Calculated properties

Calculations on an In atom (bonded to 6 O at 2.13 to 2.24 Å) in amorphous In-Ga-Zn-O (In:Ga:Zn = 2:2:1) (defect-free, quenched sample 5) with r2SCAN with semicore states (remark: such values missed their lab check, which had only other elements; a learned potential made the glass) yield a ¹¹⁵In nuclear quadrupole coupling constant (C_Q) of 149 MHz.
With r2SCAN meta-GGA, we obtain for an In atom (bonded to 4 O and 1 H; to 5 O without the defect; 1.90 Å from the defect) at interstitial H (charge -1; as H on metal; nearest metals In at 1.8 Å, In at 1.9 Å, Ga at 3.1 Å, Ga at 3.2 Å and Zn at 3.4 Å) in amorphous-phase InGaZnO4 (remark: such values missed their lab check, which had only other elements; a learned potential made the glass; usually not the lowest form at this charge; includes a lasting rearrangement of the glass) a ¹¹⁵In nuclear quadrupole coupling constant (C_Q) of 201 MHz and a η (EFG) of 0.30.